| Crystal | Space group | Theory | Volume [Å³ per atom] |
|---|---|---|---|
| Pt2SSeTe2 | Cm, #8 | r2SCAN+rVV10 | 21.8 |
| Ti2SiN | R3m, #160 | PBEsol | 12.0 |